Calculated properties

CrPd₅Zn₂ in No. 55 by DFT (r2SCAN) → enthalpy of formation -0.34 eV atom⁻¹
C₂₆H₃₆N₂O₂ in No. 2 by r²SCAN+rVV10 shifted to the HSE06 gap → energy at which direct absorption first reaches 1 per micrometre 4.68 eV, calculated E_onset − E_g 0.04 eV, energy at which direct absorption first reaches 10 per micrometre 4.84 eV, direct-transition absorption coefficient α(589 nm) 0.00 per μm, ideal solar cell efficiency for a 0.5 μm thick absorber with direct absorption only 0.0 %
Ti4CSb2 in Pbam by DFT (r2SCAN) → mean Bader effective charge Q_B of Ti 1.28 e, mean Bader effective charge Q_B of C -2.29 e, mean Bader effective charge Q_B of Sb -1.41 e
La₄SiBiSe₂ in No. 10 by r²SCAN+rVV10 → position of the reflectivity dip 620 nm, dip reflectivity R_dip 30 %